DFT results

Th in the symmetric tilt Σ3(111)/[1-10] GB of fcc Ir, one segregated atom for every 0.77 nm² of boundary by PBEsol (remark: the same calculation in r2SCAN missed its lab check) → segregation energy from a substitutional site in bulk Ir (negative if bound) (most stable site) -0.21 eV